- SrLaNi2Sn4 (space group #38): r2SCAN meta-GGA mean interband ε2 from 800 to 2500 nm 23
- tetragonal In$_2$SnSe$_4$ (space group P$\bar{4}$2m): r2SCAN+rVV10 volume 32.4 Å³/atom
- trigonal Rb$_3$Mg$_2$SnBr$_9$ (space group P$\bar{3}$m1), 119Sn Mössbauer parameters: r2SCAN+rVV10 isomer shift against CaSnO3 or SnO2 (Sn) 4.24 mm/s, quadrupole splitting (Sn) 0.04 mm/s, field gradient Vzz (Sn) -0.45 ×10²¹ V/m², field gradient's asymmetry (Sn) 0.00
- C15H12N2OS (space group P-1): r2SCAN+rVV10 electrons per atom (filled shells, N 2p) 3.5, band centre from the valence band top (filled shells, N 2p) -4.29 eV, electrons per atom (filled shells, S 3p) 3.8, band centre from the valence band top (filled shells, S 3p) -3.88 eV
- beta-TiCu$_3$: r2SCAN meta-GGA shear modulus 58.0 GPa, Young's modulus 155 GPa, Poisson ratio 0.34, density 7.86 g/cm³, hydrostatic bulk modulus 159 GPa, universal anisotropy index 0.58
- orthorhombic Ca$_7$SnN$_6$ (space group Ibam): r2SCAN meta-GGA volume 16.9 Å³/atom
- CsTlO2 (space group R-3m): r2SCAN meta-GGA electrons per atom (filled shells, Cs 5p) 5.9, band centre from the valence band top (filled shells, Cs 5p) -7.72 eV, electrons per atom (filled shells, Tl 6s) 0.9, band centre from the valence band top (filled shells, Tl 6s) -4.60 eV, electrons per atom (filled shells, Tl 6p) 0.8, band centre from the valence band top (filled shells, Tl 6p) -2.14 eV
- cubic Cs$_2$MgPuBr$_6$ (space group Fm$\bar{3}$m): r2SCAN+rVV10 nearest neighbours (Mg–Br) 2.65 Å, nearest neighbours (Pu–Br) 2.94 Å, nearest neighbours (Cs–Br) 3.96 Å